First-principles data

DFT (PBEsol) gives Na3TeF (space group No. 221) (remark: without LO-TO splitting) a highest phonon wavenumber at q = 0 (without LO–TO splitting) of 238 cm^-1. DFT (PBEsol) gives NaAgLiSb (space group No. 186) (under biaxial strain of -1% in the (0001) plane) a V/N of 21 Å³/atom. DFT-LDA predicts that HgCd3Te4 (space group No. 38) (remark: without LO-TO splitting) has a highest phonon wavenumber at q = 0 (without LO–TO splitting) of 156 cm^-1. r2SCAN meta-GGA predicts that Mn2CoZn (space group No. 99) (under biaxial strain of +1.5% in the (100) plane) (remark: without LO-TO splitting) has a highest phonon wavenumber at q = 0 (without LO–TO splitting) of 253 cm^-1. HISS predicts that chalcopyrite CdSnAs2 (space group I-42d) (+2% uniaxial strain along [110]) has a calculated electronic band gap of 0.6 eV. Experimentally, unstrained CdSnAs2 (chalcopyrite, I-42d) has a band gap of 0.26 eV (298 K). DFT (PBEsol) gives Al2PTaO8 (space group Cmmm) (remark: doubtful) an average electron effective mass of 0.88 mₑ. PET-MAD-S 1.6 (machine-learned potential) predicts that Hg2GeSiAs4 (space group No. 121) (at the lattice parameters of Cd2GeSiAs4) (remark: without LO-TO splitting) has a highest phonon wavenumber at q = 0 (without LO–TO splitting) of 372 cm^-1. SCAN predicts that In2GaAlP4 (space group I-4) (remark: doubtful: it includes the strain energy of another functional's geometry) has a ΔHf of -0.5 eV atom⁻¹.